SbB3P2As2 (P3m1)
functional: GFN1-xTB (tight binding)
remark: without LO-TO splitting
highest optical phonon frequency at Γ: 778 1/cm